CuZnAs (1 1 0) (F-43m, cubic), 10.1 Å thick by r2SCAN+rVV10 => DOS within ~0.2 eV of EF 0.195 states/eV per atom
Sr2CrN3 (P-1), (001) surface, 6.0 Å film by PBEsol => surface energy per unit area 0.9 J m-2
Rb2IrClBr5 (I4mm, tetragonal) by SCAN+rVV10 => DOS within ~0.4 eV of EF 0.595 states/eV per atom, spin polarization P close to the Fermi level -42.34 %, maximum local spin moment 0.594 Bohr magnetons
RuWO5 (Amm2, orthorhombic) by HSE06 (remark: doubtful: it includes the strain energy of another functional's geometry) => heat of formation -1.5 eV atom⁻¹
Pd2In (Pnma), Ni substituting for Pd (site 1 of 2), 1 in 16 by HSE06 => substitution energy E_sub 1.2 eV
ThSi2-type YSi2 (I41/amd), Sn substituting for Y, 1 in 10 by MVS => DOS within ~0.4 eV of EF 0.411 states/eV per atom
Pd3S4 (Fd-3m, cubic), Cl substituting for S, 1 of 32 replaced by AM05 (remark: doubtful: it includes the strain energy of another functional's geometry) => substitution energy E_sub 0.1 eV
Hf2Zr3C5 (C2/m, monoclinic) by r²SCAN => lattice constant a 10.98 Å, lattice parameter b 3.312 Å, unit-cell edge length c 8.111 Å